{"compound": "diamond-cubic Ge", "space_group": "Fd-3m", "system": "V_Ge–O_i complex, at the measured lattice, charge -1, spin 1/2, about Cs symmetry, nucleus: Ge with 3 Ge at 2.46 to 2.55 Å, 3.19 Å from the atom with the most spin", "method": "PBEsol on HSE06 geometries", "remark": "probably depends on the cell's size; sensitive to the k-mesh; the isotropic part lacks core polarization", "isotropic ⁷³Ge hyperfine constant [MHz]": -176, "⁷³Ge anisotropic hf coupling A_aniso (A∥ = A_iso + 2A_aniso) [MHz]": -3.71}
{"compound": "zinc-blende Si0.5Ge0.5", "system": "point defect V_Si, an ordered alloy, charge -1, spin 3/2, about Td symmetry, nucleus: Ge with 3 Si at 2.42 Å, with the most spin, mean of 4 alike", "method": "HSE06 hybrid DFT", "remark": "the isotropic part lacks core polarization", "isotropic ⁷³Ge hyperfine constant [MHz]": -75.4, "⁷³Ge anisotropic hf coupling A_aniso (A∥ = A_iso + 2A_aniso) [MHz]": -5.33}
{"compound": "rutile GeO2", "space_group": "P42/mnm", "system": "point defect N_O, charge 0, spin 1/2, about C2v symmetry, nucleus: Ge with 5 O at 1.88 to 1.89 Å and 1 N at 1.93 Å, 1.93 Å from the atom with the most spin", "method": "DD-PBE0 on HSE06 geometries", "remark": "the isotropic part lacks core polarization", "isotropic ⁷³Ge hyperfine constant [MHz]": 15.0, "⁷³Ge anisotropic hf coupling A_aniso (A∥ = A_iso + 2A_aniso) [MHz]": 0.45}